compound & space group & system & functional & remark & result \\
\hline
orthorhombic Ce2CoIr3B4C2 & C222 & - & SG4 & - & average DOS within approximately ±0.4 eV of the Fermi level 1.036 states/eV per atom; mixing enthalpy with respect to I4/mmm CeIr2B2C and I4/mmm CeCo2B2C 0.609 meV per atom \\
rhombohedral Mn3Ge & R-3m & - & PET-OMat-S (machine-learned potential) & - & elastic tensor component C44 60.10 GPa; νH 0.314; speed of sound (longitudinal, polycrystalline) 5.620 km s⁻¹; S-wave velocity of the polycrystalline material 2.926 km s⁻¹; Debye temperature from elastic constants 423.3 K \\
trigonal Li2RhO2F & P-3m1 & - & r2SCAN & - & cell length a 3.001 Å; length of lattice vector c 6.997 Å \\
tetragonal MgRh4Zn2In & P4/mmm & Al on the Mg site (AlMg), 1-in-4 replacement & r2SCAN & - & average DOS within approximately ±0.4 eV of the Fermi level 0.438 states/eV per atom \\
tetragonal Sc3PdGa2(101) surface & P4/mmm & t_film = 9.4 Å & r2SCAN & - & work function 3.62 eV \\
monoclinic HfTe3 & P2_1/m & Na on the Hf site (NaHf), 1-in-8 replacement & vdW-DF3-opt1 & doubtful: it includes the strain energy of another functional's geometry & substitution energy E_sub 2.58 eV \\
monoclinic ordered In0.6Ga0.4P0.6Sb0.4(010) surface & Cm & t_film = 6.3 Å & HSE06 & - & computed Eg^dir 1.269 eV \\
tetragonal V3Rh2 & I4/mmm & - & PET-MAD-S 1.6 (machine-learned potential) & without LO-TO splitting & ω_max(Γ) 319 cm-1 \\
hexagonal Y6RuIn2 & P-62m & - & r2SCAN & - & cell length a 8.544 Å; length of lattice vector c 3.963 Å \\
delafossite AgInO2 & - & As on the In site (AsIn), 1-in-7 replacement & HSE06 & doubtful: it includes the strain energy of another functional's geometry & substitution energy E_sub 2.53 eV \\
orthorhombic Ba3Ag5(110) surface & Cmcm & t_film = 8.9 Å & r2SCAN & - & work function 2.60 eV \\
Hf3Nb3TiC7 & Cm & neutral Hf vacancy (site 3 of 3), 42-atom cell, from the pure elements & HSE06 & doubtful: it includes the strain energy of another functional's geometry & defect formation energy 8.62 eV \\